Ta<sub>6</sub>CN<sub>2</sub> [P-3m1, no. 164] by HSE06 -> mean density of states in a window of roughly ±0.4 eV centred on E<sub>F</sub> 0.334 states/eV per atom
ordered AlSCl<sub>0.5</sub>Br<sub>0.5</sub> [Cm, no. 8], substitutional nitrogen impurity at the sulfur site (N<sub>S</sub>) (site 2 of 2), 1 in 12 by DD-r2SCANH (remark: doubtful) -> calculated width of the largest electronic gap close to E<sub>F</sub> 3.082 eV
Ir<sub>2</sub>AuZn<sub>3</sub> [P4/mmm, no. 123], substitutional aluminum impurity at the zinc site (Al<sub>Zn</sub>) (next to 4 Au, 4 Ir and 6 Zn), 1 in 12 by r²SCAN -> cell length a 3.091 Å, c 8.896 Å, mean dopant–neighbour distance over the 14 closest atoms 2.826 Å, atomic volume change ΔΩ/Ω<sub>0</sub> 0.100 %
Ti<sub>4</sub>MoSi<sub>3</sub> [Cmmm, no. 65], neutral antisite titanium on the molybdenum sublattice (Ti<sub>Mo</sub>), 32-atom cell, from the pure elements by r2SCAN+D3(BJ) -> energy of formation -0.11 eV
MoPt2 [Immm], (110) surface, 11.3 Å film by r2SCAN+SOC (remark: doubtful: it includes the strain energy of another functional's geometry) -> E<sub>surf</sub> 2.17 J m⁻²
FeNi<sub>5</sub>P [P4/mmm, no. 123] by PBEsol+DMFT -> largest screened d-shell local moment in the paramagnetic phase 2.733 μB, largest unscreened (instantaneous) d-shell local moment 2.892 μB
La<sub>2</sub>H<sub>2</sub>Cl<sub>3</sub>I [P3m1, no. 156], substitutional bromine impurity at the chlorine site (Br<sub>Cl</sub>) (site 2 of 3), 1 in 12 by rVV10 -> substitution energy E<sub>sub</sub> 0.37 eV
GeSe<sub>2</sub> (germanium(IV) selenide) [I-42d, no. 122], substitutional zinc impurity at the germanium site (Zn<sub>Ge</sub>), 1 in 10 by r²SCAN -> calculated width of the largest electronic gap close to E<sub>F</sub> 1.649 eV, calculated HOMO-LUMO energy gap ΔE<sub>HL</sub> 0.000 eV [observed: undoped GeSe2 (amorphous): optical gap = 2.2 eV (optical absorption)]